First-principles data

rhombohedral Sc4Cu2GaAl (space group R-3m, #166), zinc replacing aluminum (Zn_Al), 1 out of 4
functional: r2SCAN
a: 4.670 Å
lattice parameter c: 23.00 Å
average distance from the dopant site to its 14 nearest neighbors: 3.027 Å
change in average atomic volume: -0.459 %

rhombohedral BeZn4S3Te2 (space group R3m, #160)
functional: HSE06
computed largest spacing between adjacent energy levels near the Fermi level: 1.430 eV
computed energy gap between occupied and unoccupied states: 1.430 eV

(010)-oriented monoclinic V5Pd surface (space group C2/m, #12), 9.1-Å-thick slab
functional: HISS
remark: doubtful: it includes the strain energy of another functional's geometry
surface energy γ: 2.84 J m⁻²

TaMo3S4Se4 (space group P1), Te substituting for Se (site 3 of 4), 1 in 8
functional: r2SCAN+D3(BJ)
a: 3.292 Å
b-axis lattice constant: 5.697 Å
lattice parameter c: 13.17 Å
average distance from the dopant site to its 3 nearest neighbors: 2.702 Å
change in average atomic volume: 1.843 %

monoclinic Ti2V2C3 (space group C2/m, #12)
functional: MACE-MPA-0 (machine-learned potential)
formation energy from the elements: -0.77 eV atom⁻¹

hexagonal Mg6Y2Zr (space group P6/mmm, #191)
functional: v2-sregTM
computed band-gap energy: 0.00 eV

MnCoZn2 (space group I4/mmm)
functional: r2SCAN
a: 3.653 Å
lattice parameter c: 7.686 Å
volumetric mass density: 7.920 g/cm3
average nearest-neighbour interatomic distance: 2.583 Å
shortest interatomic distance: 2.583 Å

ilmenite-type zinc metasilicate, chromium replacing silicon (Cr_Si), 1 out of 8
functional: optPBE-vdW
substitution energy: 2.53 eV

tetragonal La2Cr2CSi2 (space group I4/mmm, #139)
functional: r2SCAN
density of states within about 0.4 eV of the Fermi energy: 0.741 states/eV per atom

Zr3TiSeTe7 (space group P3m1), I substituting for Te (site 6 of 7), 1 in 21
functional: HSE06+D3(BJ)
density of states within about 0.4 eV of the Fermi energy: 0.302 states/eV per atom

rhombohedral LaCoH6 (space group R-3m, #166), neodymium replacing lanthanum (Nd_La), 1 out of 4
functional: r2SCAN
substitution energy: 0.91 eV

orthorhombic Ga2NAs (space group Pmc2_1, #26)
functional: PBEsol
density of states within about 0.4 eV of the Fermi energy: 0.060 states/eV per atom

tetragonal Hf2TiSi2 (space group P4/mbm, #127), neutral vacancy on the titanium sublattice (V_Ti), calculated in a cell of 30 atoms
functional: r2SCAN
mean radial displacement of the defect's first coordination shell (positive outward): 0.042 Å
maximum host-atom displacement Δr_max: 0.177 Å

monoclinic SnGe4 (space group C2/m, #12), neutral vacancy on the germanium sublattice (V_Ge) (site 4 of 4), 30-atom supercell, Sn-rich conditions
functional: r2SCAN+rVV10
defect formation enthalpy ΔHf: 2.68 eV

cubic HfRh2Zn (space group Fm-3m, #225), copper replacing rhodium (Cu_Rh), 1 out of 16
functional: HSE06
density of states within about 0.4 eV of the Fermi energy: 0.255 states/eV per atom

δ-FeAl3Si2 (space group Pbcn, #60), molybdenum replacing iron (Mo_Fe), 1 out of 4
functional: r2SCAN
density of states within about 0.4 eV of the Fermi energy: 0.293 states/eV per atom